Computed values

Q: What does SevenNet-0 (machine-learned potential) give for CuCo9WTi (R3m) (remark: without LO-TO splitting)?
A: The top zone-centre optical mode is 293 cm⁻¹.